Computed values

Mg substitution for Si at the (011) TB of C54 TiSi2, on the Si site 2.0 Å from the boundary plane, 1 solute atom per 1.13 nm², a < b < c setting | DFT (r2SCAN) (remark: not checked against measurements) | segregation energy from a substitutional site in bulk TiSi2 (negative if bound): 0.02 eV